- monoclinic YScN2 (space group C2/m): DFT-PBEsol lattice constant a 10.94 Å, lattice constant b 3.303 Å, lattice constant c 5.737 Å, density 5.266 g/cm³, mean distance to the nearest neighbour 2.282 Å, β of the conventional cell 100.1 °
- monoclinic InGaPAs (space group Cm), point defect Se_As (site 3 of 3), x_Se = 16.7%: DFT-PBEsol lattice constant a 13.52 Å, lattice constant b 4.087 Å, lattice constant c 11.62 Å, mean distance from the doped site to its 4 nearest neighbours 2.670 Å, change in volume per atom 1.444 %
- B2 caesium bromide, point defect Te_Br, 1/16 substitution: DFT-PBEsol lattice constant a 4.267 Å, mean distance from the doped site to its 8 nearest neighbours 3.774 Å, change in volume per atom 1.444 %
- hexagonal zirconium(III) nitride (space group P6_3/mmc): DFT-r2SCAN lattice constant a 3.187 Å, lattice constant c 5.488 Å
- MoSi2-type Ti2Zn: DFT-PBE lattice constant a 3.007 Å, lattice constant c 10.83 Å, density 5.465 g/cm³, mean distance to the nearest neighbour 2.774 Å, shortest distance between two atoms 2.774 Å [experiment: a = 3.04, c = 10.7 Å (MoSi2 type)]
- trigonal ordered In0.5Ga0.5N (space group P3m1), point defect Fe_Ga (site 2 of 3), 1/9 substitution: DFT-PBE lattice constant a 3.401 Å, lattice constant c 16.67 Å, mean distance from the doped site to its 4 nearest neighbours 2.025 Å, change in volume per atom 0.113 %
- trigonal indium sesquioxide (space group P3_121): DFT-PBEsol lattice constant a 5.353 Å, lattice constant c 7.357 Å, density 7.576 g/cm³, mean distance to the nearest neighbour 2.134 Å, shortest distance between two atoms 2.120 Å [experiment: In2O3 (phase not stated): density = 7.179 g/cm³ (cubic)]
- C16 Zr2Ni, point defect Fe_Ni, 1/8 substitution: DFT-PBE lattice constant a 6.465 Å, lattice constant c 5.299 Å, mean distance from the doped site to its 10 nearest neighbours 2.718 Å, change in volume per atom 0.032 %